| Formula | Symmetry | System | Functional | Remark | Result |
|---|---|---|---|---|---|
| tetragonal Pt2NiPd5Ge4Si4 | No. 107 | - | PBEsol | - | V/N 14.5 Å³ per atom |
| tetragonal Ti4TaN4 | No. 87 | hafnium substitutional on titanium (Hf_{Ti}), 1 in 16 | r²SCAN | doubtful | ΔE_sub 0.39 eV |
| tetragonal TaMo2B2 | No. 127 | - | TM | - | E_form -0.53 eV/atom |
| Ag5In | R3m | Zn substituting for In, 1 in 4 | HSE06 | doubtful | near-Fermi-level density of states (DOS, window half-width ≈ 0.4 eV) 0.236 states/eV per atom |
| tetragonal Ba2F2BrI | No. 99 | tellurium substitutional on bromine (Te_{Br}), 1 in 4 | HSE06 | doubtful: two programs disagree under PBEsol | largest local magnetic moment (spin contribution) 0.728 μB |
| orthorhombic Ag3PSe4 | No. 31 | ruthenium substitutional on phosphorus (Ru_{P}), 1 in 4 | r²SCAN | - | lattice constant a 8.009 Å; unit-cell edge length b 7.315 Å; lattice constant c 6.697 Å; mean dopant-site bond length (CN = 4) 2.320 Å; ΔV/V (per-atom volumes) 0.613 % |
| GdPdAl | P-62m | - | PBEsol+DMFT | - | largest lasting magnetic moment of any d shell in the paramagnetic regime 0.001 μB; largest equal-time local magnetic moment of any d shell 0.769 μB; quasiparticle mass enhancement 1.002 |
| monoclinic InGa2Al2B3P8 | No. 3 | - | r²SCAN | - | mean Ga–neighbor distance (4 nearest neighbors) 2.330 Å; mean In–neighbor distance (4 nearest neighbors) 2.466 Å |
| Rb2MgHF3 | - | (100) film, about 10 Å thick ({100} on the underlying tetragonal axes), with K for the outermost Rb | SOGGA | - | electron affinity χ 0.83 eV |
| HfTa4Nb5 | P4/mmm | (101) surface, 12.9 Å film | r²SCAN | - | ⟨dNN⟩ 2.770 Å; film thickness measured between the outermost atomic centers 11.87 Å; closest atom–atom distance 2.636 Å |
| CuSbSe | Pmn21 | (100) surface, 3.8 Å film | PBEsol | - | calculated band gap 0.39 eV |
| tetragonal Sc3VRu4 | No. 123 | - | r²SCAN | - | V/N 15.5 Å³ per atom |
| orthorhombic TiTaMo2 | No. 63 | - | PBEsol | - | near-Fermi-level density of states (DOS, window half-width ≈ 0.2 eV) 1.227 states/eV per atom |
| Ag2GeO3 | Cmc21 | - | MACE-MPA-0 (machine-learned potential) | - | bulk modulus B0 60 GPa |
| KAgSe | P4/nmm | Pb substituting for Ag, 1 in 8 | r²SCAN | - | lattice constant a 4.540 Å; lattice constant c 7.954 Å; mean dopant-site bond length (CN = 4) 2.967 Å; ΔV/V (per-atom volumes) 4.882 % |
| 3R delafossite YCuO2 | - | silver substitutional on copper (Ag_{Cu}), 1 in 7 | r²SCAN | - | ΔE_sub 0.51 eV |
| Mo2SSe2Te | - | Cl substituting for S in a sheet, 1 in 6 | r2SCAN+D3(BJ)-ATM | doubtful | ΔE_sub 1.24 eV |
| stannite-type Cu2ZnSiTe4 | - | scandium substitutional on zinc (Sc_{Zn}), 1 in 5 | LDA | doubtful: it includes the strain energy of another functional's geometry | ΔE_sub -0.69 eV |
| hexagonal NbMoSi | No. 189 | (10-10) facet, 6.0 Å film | r²SCAN | - | ⟨dNN⟩ 2.562 Å; film thickness measured between the outermost atomic centers 4.377 Å; closest atom–atom distance 2.417 Å |
| triclinic Y6NiBr10 | No. 2 | - | HSE06 | - | calculated minimum direct band gap 1.109 eV |
| orthorhombic In5As2Sb3 | No. 44 | - | PBEsol | - | Debye temperature from elastic constants 208.9 K |
| α-PbO | No. 129 | ruthenium substitutional on lead (Ru_{Pb}), 1 in 16 | r2SCAN+rVV10 | - | M_tot per cell 2.005 μB |
| rhombohedral In5P3As2 | No. 166 | - | r²SCAN | - | lattice constant a 3.930 Å; lattice constant c 48.50 Å; ρ 6.272 g cm⁻³; ⟨dNN⟩ 2.758 Å; closest atom–atom distance 2.723 Å |
| tetragonal RuRh2Ga3 | No. 123 | - | r²SCAN | - | near-Fermi-level density of states (DOS, window half-width ≈ 0.2 eV) 0.265 states/eV per atom |